Computed values

Compound & Space group & Case & Theory & Remark & Electron effective mass m* [mₑ] \\
\hline
CaHCl & - & sheet & r2SCAN+D3(BJ)-ATM+SOC & - & 0.62 \\
ScLuSi2O7 & C2 & under biaxial strain of -3% in the (001) plane & PBEsol & - & 2.10 \\
Al5InP6 & Cm & uniaxial strain ε = -2% along [010] & PBE & doubtful & 0.35 \\
SnMg2GeO6 & R3 & - & PBE & - & 0.31 \\
ordered Ge0.25Sn0.75O & P4mm & - & LDA & - & 0.29 \\
Ga3In3Sc2O12 & R3 & - & PBEsol & - & 0.28 \\
MoSSe & P-6m2 & (0001) biaxial strain, ε_∥ = -2.25%, ε_⊥ = 0 & PBE+D3(BJ) & - & 0.46 \\
Mo2ZnCdO8 & P2 & - & GLLB-SC & - & 1.92 \\
ScGaAl2N4 & Cm & - & r²SCAN & - & 0.30 \\
ZrF4 & P2/c & - & rev-vdW-DF2 & doubtful: it relaxed to a cell whose proportions differ from the given one's by over 8% & 3.42 \\
SnSi4C5 & P3m1 & +4.5% uniaxial strain along [11-20] & rSCAN & - & 0.44 \\
AlY3O6 & R3 & - & PBEsol & - & 0.53 \\